Calculated properties

With optB88-vdW//rev-vdW-DF2, we obtain for the reaction HfCp2Cl2* → Hf(cyclo[CCHCHCHCH])CpCl2* + H* on Si-terminated HfSi(210) (axes b < c < a) (remark: the same calculation in rev-vdW-DF2 missed its lab check) an activation energy from the adsorbed reactant of 0.83 eV and a transition-state energy referenced to the vapor-phase reactant of -1.24 eV.
Calculations on the reaction Si2Cl6* → SiCl2SiCl3* + Cl* on Ni/Si-terminated NiSi(111) precovered with 1.9 (Cp) per nm² (1.54 nm² cell) with rev-vdW-DF2 (remark: this method missed its lab check on clean surfaces' barriers) yield an activation energy from the adsorbed reactant of 0.49 eV and a transition-state energy referenced to the vapor-phase reactant of -0.19 eV.
With RPBE//rev-vdW-DF2, we obtain for MoO2NBr* → MoO2Br* + N* on the Mo/N-terminated β-Mo2N(001) surface an activation energy from the adsorbed reactant of 0.81 eV.
With optB88-vdW//rev-vdW-DF2, we obtain for adsorbed CH3CH2I → adsorbed C2H5 + adsorbed I on Ru(0001) bearing 1.9 adsorbed chd per nm² (1.59 nm² cell, chd: 1,3-cyclohexadiene) (remark: the same calculation in rev-vdW-DF2 missed its lab check on clean surfaces' barriers; further bonds break past the saddle) an activation energy from the adsorbed reactant of 0.17 eV and a reverse barrier referenced to the products adsorbed separately of 1.59 eV.
With RPBE//rev-vdW-DF2, we obtain for the surface reaction Al(N(CH3)2)3(ads) → Al(N(CH3)2)2(ads) + N(CH3)2(ads) on RuAl(110) with mixed Al/Ru termination an activation energy from the adsorbed reactant of 0.41 eV and a transition-state energy referenced to the vapor-phase reactant of -0.23 eV.
With rev-vdW-DF2, we obtain for the CoSi2(110) surface reaction SiI3N(C(CH3)(NCH(CH3)2))(CH(CH3)2) → SiI2N(C(CH3)(NCH(CH3)2))(CH(CH3)2) + I (Co/Si termination, all species adsorbed) (remark: this method missed its lab check; a lower, chelated state may have been missed; further bonds break past the saddle) an activation energy from the adsorbed reactant of 0.31 eV.
With rev-vdW-DF2, we obtain for the elementary step N2O(ad) → NO(ad) + N(ad) on acac-modified Ir(111) (ligand density 3.1 nm⁻²) (1.61 nm² cell, acac: acetylacetonate) (remark: this method missed its lab check on clean surfaces' barriers; an adsorbed state may be short-lived; the layer has a lower arrangement that the search missed; the barrier may be far too high, as the path may not begin at the reactant's lowest pose; the search may have missed a lower arrangement of the layer) an activation energy from the adsorbed reactant of 0.99 eV.
With r2SCAN+rVV10//rev-vdW-DF2, we obtain for the reaction Al(CH3CH(CH2)CH3)2(acac)* → Al(CH3CH(CH2)CH3)(acac)* + CH3CH(CH2)CH3* on Al-terminated NiAl(100) (acac: acetylacetonate) (remark: the same calculation in rev-vdW-DF2 missed its lab check) an activation energy from the adsorbed reactant of 0.42 eV and a transition-state energy referenced to the vapor-phase reactant of -3.34 eV.
With rev-vdW-DF2, we obtain for the decomposition of surface-bound SiHCl3 to surface-bound SiCl3 and hydrogen adatom on Rh(100) (remark: this method missed its lab check; it probably has a faster way to split; the saddle is mainly another motion than the bond's breaking) an activation energy from the adsorbed reactant of 0.12 eV and a transition-state energy referenced to the vapor-phase reactant of -0.50 eV.
With RPBE//rev-vdW-DF2, we obtain for the reaction AlH3(N(CH3)3)* → AlH2(N(CH3)3)* + H* on Al-terminated θ-CuAl2(001) precovered with 2.2 hfac per nm² (1.83 nm² cell, hfac: hexafluoroacetylacetonate) (remark: the surface itself rearranges; the layer rearranges into a lower form than its reference; the layer has a lower arrangement that the search missed; counts from the reactant's rearranged layer; the top may be too high, as its layer is in a higher form than the reactant's; the search may have missed a lower arrangement of the layer) an activation energy from the adsorbed reactant of 0.42 eV.
Calculations on Hf(NH2)Br3(a) → Hf(NH2)Br2(a) + Br(a) on HfN(100)-Hf/N with r2SCAN+rVV10//rev-vdW-DF2 (remark: the same calculation in rev-vdW-DF2 missed its lab check) yield an activation energy from the adsorbed reactant of 0.87 eV.
With r2SCAN+rVV10//rev-vdW-DF2, we obtain for the reaction Zr(CH3CH(CH2)CH3)F3* → Zr(CH3C(CH2)CH3)F3* + H* on Al-terminated D023-ZrAl3(110) (remark: the same calculation in rev-vdW-DF2 missed its lab check; the barrier may be too low, as DFT didn't follow the whole path) an activation energy from the adsorbed reactant of 0.41 eV.